## Na2SnGe2O6(OH)2 in P-1, electrons
HSE06 with spin–orbit coupling results
300 K Seebeck coefficient when doped to 1e+18 carriers per cubic centimeter: -380 uV/K
300 K Seebeck coefficient when doped to 1e+19 carriers per cubic centimeter: -192 uV/K
300 K Seebeck coefficient when doped to 1e+20 carriers per cubic centimeter: -58 uV/K

## zincblende mercury selenide in F-43m, holes
r2SCAN with spin–orbit coupling results
remark: The undoped crystal's own electrons and holes change the coefficient by 10 μV/K or more up to 10¹⁹ per cm³ at 300 K, up to 10²⁰ at 600 K and up to 10²⁰ at 900 K, and the second set's often at heavier doping and lower temperature too. Those values, of which some even have their sign reversed, hang on the overlap, and on giving electrons and holes the same relaxation time. r2SCAN can close a real gap. HSE06 gives these bands no gap
900 K Seebeck coefficient when doped to 1e+18 carriers per cubic centimeter: -32 uV/K
900 K Seebeck coefficient when doped to 1e+19 carriers per cubic centimeter: -7 uV/K
900 K Seebeck coefficient when doped to 1e+20 carriers per cubic centimeter: 165 uV/K
900 K Seebeck coefficient when doped to 1e+21 carriers per cubic centimeter: 125 uV/K